First-principles data

Within LAK, BaSr₂MgO (space group P4/mmm, No. 123) is found to have a formation energy from the elements of -1.16 eV per atom.
Within HSE06, Hf₃MoRu₂ (space group P4/mmm, No. 123) is found to have a formation energy from the elements of -0.63 eV per atom.
Bi₃SbSe₂Te₄ (space group R3m, No. 160) (+1.5% strain applied along the [1-100] axis) was studied in HSE06+D3(BJ), where its calculated E_g (direct) equals 0.595 eV, its strain energy E_s equals 1.235 meV per atom and its uniaxial stress σ (positive in tension) equals 0.888 GPa.
ordered MgSiP₀.₅Sb₀.₅As (space group C2, No. 5) (+3% biaxial strain parallel to (001)) was studied in r²SCAN, where its maximum distance from P to its first-shell neighbors equals 2.568 Å and its out-of-plane strain normal to (001) equals -2.179 %.
Within PET-MAD-S 1.6 (machine-learned potential), Pb₃Sn₂Se₅ (space group Immm, No. 71) is found to have a formation energy from the elements of -0.58 eV per atom.
MgCd₂WO₆ (space group R3, No. 146) was studied in HSE06, where its formation energy from the elements equals -1.87 eV per atom.
Within PBEsol, chalcopyrite BeSiAs₂ (remark: without LO-TO splitting) is found to have an ω_max(Γ) of 558 1/cm.
CsInRuH₆ (space group P312, No. 149) was studied in LDA, where its formation energy from the elements equals -0.27 eV per atom.
Zr₂Pt₂GaBi (space group I-42d, No. 122) was studied in HSE06, where its calculated VBM–CBM gap equals 1.25 eV.
Sr₂Ir₂GaGe (space group P4mm, No. 99) was studied in HSE06, where its average volume per atom equals 23.5 A^3/atom.
Within PBEsol, Al₂B₄N₃P₃ (space group C222, No. 21) (-1.5% strain applied along the [100] axis) (remark: without LO-TO splitting) is found to have an ω_max(Γ) of 896 1/cm.
Within r²SCAN, BeMgSe₂ (space group C2, No. 5) is found to have an average volume per atom of 21.5 A^3/atom.
Within LDA, LiTaO₂ (space group P6₃/mmc, No. 194) (remark: doubtful) is found to have an effective mass of electrons of 2.07 m0.
Within PBEsol, ordered Mg₀.₅Zn₀.₅O (space group P-3m1, No. 164) (under 10 GPa) is found to have a calculated VBM–CBM gap of 2.13 eV. Measurements on Mg0.5Zn0.5O (alloy) find a band gap of 4.5 eV (film).
Within SevenNet-0+D3(BJ) (machine-learned potential), Mg2GeO4 (space group Fd-3m) is found to have a formation energy from the elements of -2.47 eV per atom.
Within r²SCAN, CsCl-type InLa (space group Pm-3m, No. 221) is found to have an average DOS within approximately ±0.2 eV of the Fermi level of 0.462 states/eV per atom, an average band velocity magnitude at E_F of 4.194 10⁵ m/s, a G_VRH of 22.35 GPa, a Hill-averaged Young's modulus of 58.49 GPa, a single-crystal elastic constant C11 of 63.17 GPa and a single-crystal elastic constant C12 of 44.88 GPa.
beta-gallia (+1.2% biaxial strain parallel to (100)) was studied in r²SCAN, where its ε_s equals 11.3. In the lab, unstrained Ga2O3 (β, monoclinic, C2/m) shows a static permittivity of 10.
LaBiO₂Cl₂ (space group P4mm, No. 99) was studied in PBEsol, where its ε_s equals 27.3.
InPbI2Br (space group Cm) (on the lattice of InSnI2Br) was studied in r²SCAN, where its wavenumber of the lowest-lying optical phonon at the Brillouin zone centre (negative if imaginary) equals 11.37 1/cm, its average ε_∞ equals 5.948 and its polarization-averaged long-wavelength refractive index equals 2.439.
Within PBEsol, antiperovskite Sr₃SnO is found to have a maximum zone-centre vibrational frequency of the computational cell of 250.4 1/cm.
InAl2GaAs2Sb2 (space group Pm) was studied in LDA, where its average volume per atom equals 26.5 A^3/atom.
Within r²SCAN, Si₂CN₄ (space group Aea2, No. 41) (+0.5% biaxial strain parallel to (001)) is found to have a strain energy E_s of 0.880 meV per atom and an average in-plane normal stress (+ tensile, − compressive) of 2.133 GPa.
KH4WNS4 (space group I-4) was studied in PET-MAD-S 1.6+D3(BJ) (machine-learned potential), where its average volume per atom equals 19.6 A^3/atom.
Within PET-MAD-S 1.6 (machine-learned potential), NaLaIn₂Cl₆ (space group R3, No. 146) is found to have an average volume per atom of 31.9 A^3/atom.